Q: What does r2SCAN+rVV10 with HSE06 band edges give for I4/mmm SnF4(001) on P4/nmm SmSF(001) (remark: 4f levels left out)?
A: The barrier height for holes going from the film to the substrate is -6.15 eV and the barrier height for electrons going from the substrate to the film is -2.65 eV.

Q: What does r2SCAN+rVV10 with HSE06 band edges give for a film of cubic AlAs(110) on cubic Tl2PtCl6(110)?
A: The barrier height for holes going from the film to the substrate is 1.46 eV and the barrier height for electrons going from the substrate to the film is 0.884 eV.

Task: estimate the r2SCAN+rVV10 with HSE06 band edges result for a film of tetragonal ZnSnAs2(110) on cubic Cs2PtCl6(110).
Answer: barrier height for holes going from the film to the substrate 2.07 eV and barrier height for electrons going from the substrate to the film -0.445 eV

Task: estimate the r2SCAN+rVV10 with HSE06 band edges result for a film of tetragonal HgCdTe2(100) [zincblende (110)] on cubic Na2S(110).
Answer: barrier height for holes going from the film to the substrate 1.88 eV and barrier height for electrons going from the substrate to the film -1.27 eV

Task: estimate the r2SCAN+rVV10 with HSE06 band edges result for P63mc BeO(11-20) on P4/nmm BiOI(001).
Answer: barrier height for holes going from the film to the substrate -1.55 eV and barrier height for electrons going from the substrate to the film 6.03 eV

Task: estimate the r2SCAN+rVV10 with HSE06 band edges result for Pm-3m PbTiO3(110) on P-3m1 CaI2(0001).
Answer: barrier height for holes going from the film to the substrate 0.606 eV and barrier height for electrons going from the substrate to the film -0.966 eV

Task: estimate the r2SCAN+rVV10 with HSE06 band edges result for a film of monoclinic Mg3P2O8(011) on t-ZrO2(100).
Answer: barrier height for holes going from the film to the substrate -0.322 eV and barrier height for electrons going from the substrate to the film 1.23 eV

Q: What does r2SCAN+rVV10 with HSE06 band edges give for R-3c Ga2O3(01-12) on F-43m BeS(110)?
A: The barrier height for holes going from the film to the substrate is -2.42 eV and the barrier height for electrons going from the substrate to the film is -1.86 eV.